Simulation summary

Q: What does r²SCAN+rVV10 give for PtS(110) on a CdTe(110) substrate?
A: The work of separation per unit area is 0.71 J/m2, the shortest film–substrate distance is 2.53 Å and the interfacial dipole is 0.67 eV.